hexagonal ZnLuSi (P-6m2, #187) was studied in r²SCAN, where its resistivity at 300 K equals 20 μΩ cm.
NiRu2Be2Ge (P-3m1) was studied in r²SCAN, where its resistivity at 300 K equals 10 μΩ cm.
Ba2Cd (I4/mmm) was studied in GGA-PBEsol, where its resistivity at 300 K equals 41 μΩ cm.
Within GGA-PBEsol, hexagonal AlSc2N (P63/mmc, #194) is found to have a resistivity at 300 K of 27 μΩ cm.